At the r2SCAN+rVV10 with HSE06 band edges level, P63mc ZnO(11-20) on Pcca BiGaO3(001) shows a valence offset (film less substrate) of -0.404 eV and a conduction offset (film less substrate) of -0.823 eV.
At the r2SCAN+rVV10 with HSE06 band edges level, cubic BaSnO3(100) with a tetragonal Rb2HgO2(001) overlayer shows a valence offset (film less substrate) of -0.831 eV and a conduction offset (film less substrate) of -0.0228 eV.
At the r2SCAN+rVV10 with HSE06 band edges level, monoclinic Sr2B2O5(101) with a t-ZrO2(001) overlayer, coincidence cell 3 shows a valence offset (film less substrate) of -2.30 eV and a conduction offset (film less substrate) of -2.78 eV.
At the r2SCAN+rVV10 with HSE06 band edges level, tetragonal Ca4As2O(001) with a cubic SiC2N4(100) overlayer shows a valence offset (film less substrate) of -2.84 eV and a conduction offset (film less substrate) of 0.868 eV.
At the r2SCAN+rVV10 with HSE06 band edges level, cubic BN(110) with a monoclinic HfZrO4(10-2) [ferroelectric hafnia (210)] overlayer, coincidence cell 2 shows a valence offset (film less substrate) of -0.802 eV and a conduction offset (film less substrate) of -0.874 eV.
At the r2SCAN+rVV10 with HSE06 band edges level, rhombohedral ZnCO3(10-14) with an orthorhombic ThSe2(001) overlayer shows a valence offset (film less substrate) of 3.39 eV and a conduction offset (film less substrate) of -1.40 eV.
At the r2SCAN+rVV10 with HSE06 band edges level, tetragonal Ga2AsP(100) [zincblende (110)] with a cubic InSb(110) overlayer, coincidence cell 3 shows a valence offset (film less substrate) of 0.179 eV and a conduction offset (film less substrate) of -1.49 eV.
At the r2SCAN+rVV10 with HSE06 band edges level, orthorhombic SrZrO3(010) with a tetragonal Ba3In2O6(001) overlayer shows a valence offset (film less substrate) of 0.716 eV and a conduction offset (film less substrate) of -2.47 eV.
At the r2SCAN+rVV10 with HSE06 band edges level, P-3m1 Mg3Sb2(0001) on Fd-3m Ge(111) shows a valence offset (film less substrate) of -0.173 eV and a conduction offset (film less substrate) of -0.326 eV.
According to r2SCAN+rVV10 with HSE06 band edges, hexagonal BN(0001) with a cubic CdTe(110) overlayer has a valence offset (film less substrate) of 1.34 eV and a conduction offset (film less substrate) of -2.89 eV.
According to r2SCAN+rVV10 with HSE06 band edges, cubic NaCl(100) with an anticotunnite Cs2S(001) overlayer has a valence offset (film less substrate) of 3.23 eV and a conduction offset (film less substrate) of -0.239 eV.
At the r2SCAN+rVV10 with HSE06 band edges level, orthorhombic YF3(010) with a cubic Mg3NF3(100) overlayer shows a valence offset (film less substrate) of 4.86 eV and a conduction offset (film less substrate) of 0.0244 eV.
At the r2SCAN+rVV10 with HSE06 band edges level, F-43m ScPtSb(110) on Fm-3m KF(100) shows a valence offset (film less substrate) of 7.39 eV and a conduction offset (film less substrate) of -0.232 eV.
At the r2SCAN+rVV10 with HSE06 band edges level, tetragonal AlGaAs2(100) [zincblende (110)] with a matlockite-type BaHBr(101) overlayer shows a valence offset (film less substrate) of -2.42 eV and a conduction offset (film less substrate) of -0.0873 eV.
At the r2SCAN+rVV10 with HSE06 band edges level, cubic Ge(111) with a hexagonal PbI2(0001) [4H polytype] overlayer shows a valence offset (film less substrate) of -2.14 eV and a conduction offset (film less substrate) of -0.614 eV.
At the r2SCAN+rVV10 with HSE06 band edges level, rhombohedral RbLaO2(10-14) with a cubic MgAl2O4(110) overlayer shows a valence offset (film less substrate) of -1.40 eV and a conduction offset (film less substrate) of 1.12 eV.
According to r2SCAN+rVV10 with HSE06 band edges, cubic Si(100) with an orthorhombic SiSe2(010) overlayer, coincidence cell 2 has a valence offset (film less substrate) of -1.51 eV and a conduction offset (film less substrate) of 0.0304 eV.
At the r2SCAN+rVV10 with HSE06 band edges level, R-3m Sb2Te3(0001) on Pmn21 Cu3PSe4(010) shows a valence offset (film less substrate) of 0.448 eV and a conduction offset (film less substrate) of -0.412 eV.
According to r2SCAN+rVV10 with HSE06 band edges, tetragonal SnO2(100) with an orthorhombic NiFe2O4(100) [spinel (110)] overlayer has a valence offset (film less substrate) of 1.95 eV and a conduction offset (film less substrate) of 1.61 eV.
At the r2SCAN+rVV10 with HSE06 band edges level, F-43m BP(110) on R-3c LaAlO3(10-14) shows a valence offset (film less substrate) of 3.50 eV and a conduction offset (film less substrate) of 0.203 eV.
At the r2SCAN+rVV10 with HSE06 band edges level, Pnma Sb2Se3(100) on Pnma LaInO3(100) shows a valence offset (film less substrate) of 1.70 eV and a conduction offset (film less substrate) of -1.31 eV.
At the r2SCAN+rVV10 with HSE06 band edges level, P63mc AlN(11-20) on Cmc21 Zn2PN3(100) shows a valence offset (film less substrate) of -0.118 eV and a conduction offset (film less substrate) of 1.31 eV.
At the r2SCAN+rVV10 with HSE06 band edges level, cubic Si(100) with a tetragonal Pb2ZrTiO6(100) [perovskite (110)] overlayer shows a valence offset (film less substrate) of -2.21 eV.
According to r2SCAN+rVV10 with HSE06 band edges, cubic GaAs(100) with a tetragonal MgF2(100) overlayer has a valence offset (film less substrate) of -7.11 eV and a conduction offset (film less substrate) of 1.21 eV.
At the r2SCAN+rVV10 with HSE06 band edges level, hexagonal BN(0001) with a rhombohedral MoS2(0001) overlayer shows a valence offset (film less substrate) of 0.887 eV and a conduction offset (film less substrate) of -3.22 eV.
At the r2SCAN+rVV10 with HSE06 band edges level, cubic SrTiO3(110) with a rhombohedral CuRhO2(10-14) overlayer shows a valence offset (film less substrate) of 1.48 eV and a conduction offset (film less substrate) of 0.434 eV.
At the r2SCAN+rVV10 with HSE06 band edges level, Fm-3m Na2S(111) on Pm-3m BaSnO3(110) shows a valence offset (film less substrate) of 1.98 eV and a conduction offset (film less substrate) of 2.98 eV.
According to r2SCAN+rVV10 with HSE06 band edges, cubic CaS(100) with a tetragonal HgCdTe2(001) [zincblende (100)] overlayer has a valence offset (film less substrate) of 0.854 eV and a conduction offset (film less substrate) of -2.11 eV.
According to r2SCAN+rVV10 with HSE06 band edges, K2NiF4-type Ba2ZrS4(001) with a cubic InSb(110) overlayer has a valence offset (film less substrate) of 1.19 eV and a conduction offset (film less substrate) of -0.0837 eV.
According to r2SCAN+rVV10 with HSE06 band edges, F-43m InAs(110) on Ia-3 Dy2O3(110) (remark: 4f levels left out) has a valence offset (film less substrate) of 2.41 eV and a conduction offset (film less substrate) of -2.80 eV.
According to r2SCAN+rVV10 with HSE06 band edges, cubic SrO(100) with a tetragonal Ba4As2O(001) overlayer, coincidence cell 2 has a valence offset (film less substrate) of 2.33 eV and a conduction offset (film less substrate) of -1.31 eV.
According to r2SCAN+rVV10 with HSE06 band edges, cubic LaP(100) with a cubic NaBr(100) overlayer has a valence offset (film less substrate) of -3.26 eV and a conduction offset (film less substrate) of 2.00 eV.